Calculated properties

formula & symmetry & case & functional & remark & result \\
\hline
rock-salt lead selenide & - & magnesium interstitial, with the pure elements as reservoirs & r²SCAN+rVV10 with HSE06 band edges & a lower state may be missing; not checked against measurements & E_form (EF at midgap) -0.56 eV; q minimizing the formation energy E_f(q) at EF = Eg/2 above the VBM 2 e \\
InAlP₂ & P4̄m2, #115 & nitrogen substitutional on phosphorus, with the pure elements as reservoirs & r²SCAN with HSE06 band edges & not checked against measurements & E_form (EF at midgap) 0.66 eV; q minimizing the formation energy E_f(q) at EF = Eg/2 above the VBM 0.00 e \\
GaAl₃P₄ & P4̄3m, #215 & carbon substitutional on gallium, an ordered alloy, with the pure elements as reservoirs & r²SCAN with HSE06 band edges & not checked against measurements & E_form (EF at midgap) 4.63 eV; q minimizing the formation energy E_f(q) at EF = Eg/2 above the VBM 1 e \\
antiferroelectric PZO & - & sodium substitutional on lead, on the 4h site with 8 O neighbours at a mean 2.73 Å, with the pure elements as reservoirs & rev-vdW-DF2 with HSE06 band edges & not checked against measurements & E_form (EF at midgap) -1.11 eV; q minimizing the formation energy E_f(q) at EF = Eg/2 above the VBM -1 e \\
luzonite-type Ga₃AlAs₄ & - & calcium substitutional on gallium, an ordered alloy, with the pure elements as reservoirs & rev-vdW-DF2 with HSE06 band edges & not checked against measurements & E_form (EF at midgap) 0.30 eV; q minimizing the formation energy E_f(q) at EF = Eg/2 above the VBM -1 e \\
zinc-blende cadmium sulphide & - & vanadium substitutional on cadmium, with the pure elements as reservoirs & r²SCAN with HSE06 band edges & not checked against measurements & E_form (EF at midgap) -0.69 eV; q minimizing the formation energy E_f(q) at EF = Eg/2 above the VBM 1 e \\
MgZn₃Se₄ & P4̄3m, #215 & tungsten interstitial, an ordered alloy, with the pure elements as reservoirs & HSE & a lower state may be missing; a hybrid suits this metal reservoir poorly; not checked against measurements & E_form (EF at midgap) 4.93 eV; q minimizing the formation energy E_f(q) at EF = Eg/2 above the VBM 2 e; formation energy at the VBM for charge state +3 1.35 eV; formation energy at the VBM for charge state +2 2.29 eV; formation energy at the VBM for charge state +1 4.01 eV; formation energy at the VBM for charge state 0 6.42 eV \\
Ga₇AlAs₈ & F4̄3m, #216 & indium substitutional on aluminum, an ordered alloy, with the pure elements as reservoirs & r²SCAN with HSE06 band edges & not checked against measurements & E_form (EF at midgap) 0.64 eV; q minimizing the formation energy E_f(q) at EF = Eg/2 above the VBM 0.00 e \\
Al₇BN₈ & Cm, #8 & cerium substitutional on boron, an ordered alloy, with the pure elements as reservoirs & HSE & a hybrid suits this metal reservoir poorly; not checked against measurements & E_form (EF at midgap) -1.59 eV; q minimizing the formation energy E_f(q) at EF = Eg/2 above the VBM 0.00 e; formation energy at the VBM for charge state +1 -3.74 eV; formation energy at the VBM for charge state 0 -1.59 eV \\
rhombohedral perovskite LAO & - & titanium substitutional on lanthanum, with the pure elements as reservoirs & r²SCAN with HSE06 band edges & not checked against measurements & E_form (EF at midgap) 3.96 eV; q minimizing the formation energy E_f(q) at EF = Eg/2 above the VBM 1 e \\
ScAl₇N₈ & Cm, #8 & bismuth substitutional on scandium, an ordered alloy, in the growth that favours it most, with chemical potentials relative to the elements of 0 eV for Bi and -3.33 eV for Sc & r²SCAN with HSE06 band edges & the host itself is unstable; the chemical potentials are unsure; not checked against measurements & E_form (EF at midgap) 4.13 eV \\
Al2SbAs & P-4m2 & interstitial Fe, an ordered alloy, with the pure elements as reservoirs & r²SCAN+rVV10 with HSE06 band edges & a lower state may be missing; not checked against measurements & E_form (EF at midgap) 1.70 eV; q minimizing the formation energy E_f(q) at EF = Eg/2 above the VBM 1 e \\
orthorhombic Sb2Se3 & Pnma & Ba on Sb's site, on the 4c site with 6 Se neighbours at a mean 2.95 Å, with the pure elements as reservoirs & r²SCAN+rVV10 with HSE06 band edges & not checked against measurements & E_form (EF at midgap) -3.91 eV; q minimizing the formation energy E_f(q) at EF = Eg/2 above the VBM -1 e \\
Pb₂ZrTiO₆ (PZT 50/50) & R3m, #160 & antimony substitutional on lead, on the 3a site with 9 O neighbours at a mean 2.77 Å, with the pure elements as reservoirs & HSE & not checked against measurements & E_form (EF at midgap) 0.07 eV \\
Al₄Sb₃As & P4̄3m, #215 & tin substitutional on arsenic, an ordered alloy, with the pure elements as reservoirs & HSE & not checked against measurements & E_form (EF at midgap) 1.72 eV; q minimizing the formation energy E_f(q) at EF = Eg/2 above the VBM -1 e; formation energy at the VBM for charge state 0 2.14 eV; formation energy at the VBM for charge state -1 2.43 eV \\